hexagonal Ba3MgS3Cl2 in P63/mcm | r²SCAN+rVV10 | theoretical density: 4.12 g/cm³ | energy relative to competing phases: 102 meV atom⁻¹ | E_coh: 4.63 eV/atom
monoclinic PtAu in Pm | PBE | theoretical density: 19.48 g/cm³ | E_coh: 4.25 eV/atom | D(E_F): 0.76 per eV per atom
trigonal Ti6Sn2C5 in P-3m1 | r2SCAN | theoretical density: 5.86 g/cm³ | energy relative to competing phases: 41 meV atom⁻¹ | E_coh: 6.42 eV/atom | D(E_F): 0.17 per eV per atom
orthorhombic ZnBe2S3 in Imm2 | r2SCAN | theoretical density: 3.11 g/cm³ | energy relative to competing phases: 17 meV atom⁻¹ | E_coh: 4.11 eV/atom